A freestanding sheet of In₂Sb₄Se₄Te₅ (space group #8) (1 monolayer) was studied in HSE06+D3(BJ), where its ionization potential equals 5.5 eV.
Within r²SCAN-L, B20 nickel monosilicide (space group #198) is found to have a density of states within about 0.4 eV of the Fermi energy of 0.353 states/eV per atom.
The (101̄0) face of Sr₂Cu₃Al₆ (space group #189) (20.1 Å thick layer) was studied in PET-MAD-S 1.6 (machine-learned potential), where its surface energy γ equals 1.0 J/m2.
The (100) surface of Mo4Cr3 (space group I4/mmm) (6.0 Å film) was studied in DFT (PBEsol), where its surface energy γ equals 3.5 J/m2.
CdZn₂Se₃ (space group #119) was studied in mBJ, where its computed max. energy gap near EF equals 2.369 eV and its computed E_gap (HOMO-LUMO) equals 2.369 eV.
MgZrPdCu (space group #216) was studied in EAM (force field) (remark: without LO-TO splitting), where its highest phonon wavenumber at q = 0 (without LO–TO splitting) equals 310 1/cm.
Within HSEsol, the (0 0 1) face of Gd₂ZrO₅ (space group #63) (16.3 Å thick layer) is found to have an EA of 0.9 eV.
Within AM05, Ru₂NiB₂ (space group #127) is found to have a density of states within about 0.4 eV of the Fermi energy of 0.647 states/eV per atom.
Within OFR2, the neutral V_N defect (next to 1 In and 5 Sc) in YSc₄InN₆ (space group #6) (supercell of 24 atoms) is found to have a computed max. energy gap near EF of 0.593 eV and a computed E_gap (HOMO-LUMO) of 0.000 eV.
The (11-20) surface of ZrTiAs2 (space group R3m) (7.3 Å film) was studied in MS-B86bl (remark: doubtful: it includes the strain energy of another functional's geometry), where its surface energy γ equals 1.3 J/m2.
In₃PSb₂ (space group #164) was studied in DFT (PBEsol), where its bulk modulus equals 62 GPa.
K₄IBrCl₂F₄ (space group #38) was studied in PET-MAD-S 1.6 (machine-learned potential), where its arithmetic mean of the Voigt and Reuss shear moduli equals 7.62 GPa, its Hill Young's modulus EH equals 20.55 GPa, its maximum phonon frequency at Γ (simulation cell) equals 355.7 1/cm, its mixing energy relative to K₂BrClF₂ and K₂IClF₂ in the I4mm structure equals -2.224 meV/atom, its polycrystalline Poisson's ratio ν (Hill average) equals 0.348 and its polycrystalline longitudinal elastic wave velocity vl equals 3.336 km/s.